Computed values

With SOGGA, we obtain for the (001) surface of NaCuF3 in Pnma (5.4 Å film) (remark: doubtful) a WF of 5.58 eV.
With WC, we obtain for a (110) slab of Sn$_5$Te$_6$ in No. 12 (18.6 Å slab) a WF of 4.57 eV.
With r2SCAN, we obtain for a (11$\bar{2}$0) slab of LaHg$_2$ in No. 191 (7.5 Å slab) a WF of 3.83 eV.
With PBEsol, we obtain for a (100) slab of FeNi$_5$Ga$_2$ in No. 139 (7.3 Å slab) a WF of 4.76 eV.
With HSE06, we obtain for the (11-20) surface of TiMo2RuN4 in P-3m1 (5.7 Å film) a WF of 4.15 eV.
With rev-vdW-DF2, we obtain for a (001) slab of Ta$_2$WGe$_6$ in No. 21 (20.1 Å slab) a WF of 4.38 eV.
Calculations on a (110) slab of CoNi$_2$B in No. 63 (12.9 Å slab) with HSE06 (remark: doubtful) yield a WF of 4.63 eV.
Calculations on a (010) film of Sc6SiSe5 (about 12 Å thick ({110} on the underlying cubic axes), with Y for the outermost Sc) with LDA yield a WF of 3.07 eV.
With HSE06, we obtain for a (110) slab of MgLa$_2$Al in No. 225 (10.8 Å slab) a WF of 3.12 eV.
With HISS, we obtain for a (311) slab of TaW in No. 227 (5.8 Å slab) a WF of 3.97 eV.
With r²SCAN+rVV10, we obtain for the (001) surface of NiGe in P4/nmm (14.4 Å film) a WF of 4.79 eV.
Calculations on a (11$\bar{2}$0) slab of HfZrO in No. 156 (8.1 Å slab) with PBEsol yield a WF of 3.10 eV.
With vdW-DF-C09, we obtain for a (110) slab of Mo$_8$Cr in No. 139 (13.1 Å slab) a WF of 4.45 eV.
Calculations on a (100) slab of CuIn in No. 87 (14.1 Å slab) with r²SCAN+SOC yield a WF of 4.20 eV.
With PBEsol, we obtain for a (100) slab of Sr$_2$Pd$_2$Bi$_3$ in No. 12 (10.6 Å slab) a WF of 3.14 eV.
With r2SCAN, we obtain for a substitutional Ca impurity at the K site in a sheet of KOsOCl$_4$ (substitution level 1/4) a WF of 6.85 eV.